Calculated properties

Crystal & Symmetry & Case & Theory & Remark & Result & measured \\
\hline
Co$_{2}$PtGeSi$_{2}$ & Amm2 & - & HSE06 & - & computed band gap 0.00 eV & - \\
Ta2W2Ru & I4/mmm & - & r²SCAN & - & formation energy -0.24 eV/atom & - \\
chalcopyrite GaCuTe$_{2}$ & - & under uniaxial strain of +1% in the [110] direction & GW (G0W0 from PBE) & - & computed band gap 0.93 eV & GaCuTe2 (I-42d): band gap = 1.24 eV (300 K, p-type) \\
InNi$_{4}$ & Imma & - & PBEsol & - & volume 12.2 Å³/atom & - \\
CaIn2SiO6 & Cc & at 6 GPa & PBEsol & doubtful & hole mass (harmonic mean over directions) 2.226 m_e & - \\
Hf2PtNiSi4 & Pm & - & PBEsol & - & formation energy -0.66 eV/atom & - \\
InScSe$_{2}$O$_{8}$ & P$\bar{3}$m1 & - & r²SCAN & - & electron effective mass 0.64 m_e & - \\
Pd$_{4}$Co$_{3}$Fe$_{8}$Mn & P4mm & - & HSE06 & - & magnetic moment 2.15 μB/atom & - \\
GeClI & Pnma & - & r2SCAN+rVV10 & - & density 4.313 g/cm³; mean distance to the nearest neighbour 2.502 Å; lattice constant a 8.563 Å; lattice constant b 4.090 Å; lattice constant c 10.33 Å; mean distance from the Ge site to its 5 nearest neighbours 2.805 Å & - \\
Sn2Ge5Se7 & R-3m & - & rSCAN & - & computed band gap 0.00 eV & - \\
V$_{2}$NiCoSb$_{4}$ & P$\bar{3}$m1 & biaxially strained by +0.75% in the (0001) plane & PET-OMAD-S (machine-learned potential) & - & volume 17.8 Å³/atom & - \\
Ge$_{2}$H$_{12}$B$_{2}$N$_{2}$ & P2$_{1}$/c & - & rVV10 & - & volume 9.6 Å³/atom & - \\